InP(110) + 2.7 N/nm² (adsorbed on the bare surface), periodic surface cell, 1.47 nm² in area by r²SCAN+rVV10 (remark: a rebuilt layer, which a real surface needn't reach; this method missed its lab check on level shifts) -> shift of the vacuum level from the unmodified surface (against the potential deep in the slab) -0.28 eV
adsorbate-free Ta(110), surface Ta atom (bonded to 10 Ta, and to O of the adsorbate; 0.1 Å above the adsorbate-free surface's top heavy atom; one of 4 alike) beside reacted O2 (split into 2 × O (on Ta)), θ = 0.81 nm⁻² by PBEsol ΔSCF on r²SCAN+rVV10 geometries (remark: other products may be lower) -> core-level Ta 4f7/2 binding energy (from the Fermi level, calibrated to one measured line) 22.27 eV, core-level Ta 4f7/2 binding-energy shift (relative to the substrate's own line) 0.71 eV
hydroxylated monoclinic HfO2(-111), with 2.3 terminal OH, 2.3 bridging OH and 2.3 H2O per nm², one impact of a neutral 50 eV Ar atom, incident along the normal, aimed at a point 0.1 Å from the highest Hf atom, on a line that passes 1.78 Å from O 1.0 Å below the top and 0.10 Å from Hf 2.1 Å below the top, slab at 0 K, at the moment of the greatest force on the projectile by r2SCAN meta-GGA (remark: not checked against measurements; the pseudopotentials make the closest collision's repulsion too high; one trajectory, not a mean) -> potential energy (relative to the slab at rest and the projectile far away) 40.55 eV
oxygen vacancy (V_O) in amorphous indium tin zinc oxide with In:Sn:Zn = 3:1:2, mean value for 3 oxygen sites, each adjacent to 2 indium, 1 tin and 1 zinc atoms by HSE06 hybrid DFT (remark: a learned potential made the glass; not checked against measurements) -> lowest single-hop barrier (charge +2, the vacancy moves) 0.43 eV